{"formula": "beta-GaLiO2", "xc": "TASK", "calculated TASK lowest direct band gap minus fundamental band gap [eV]": 0.00}
{"formula": "chalcopyrite CuInS2", "sg": "I-42d", "xc": "TASK", "calculated TASK lowest direct band gap minus fundamental band gap [eV]": 0.00}
{"formula": "Sr3As4", "sg": "Fdd2", "xc": "TASK", "calculated TASK lowest direct band gap minus fundamental band gap [eV]": 0.21}
{"formula": "GeSiS3", "sg": "P2_1/c", "xc": "TASK", "calculated TASK lowest direct band gap minus fundamental band gap [eV]": 0.00}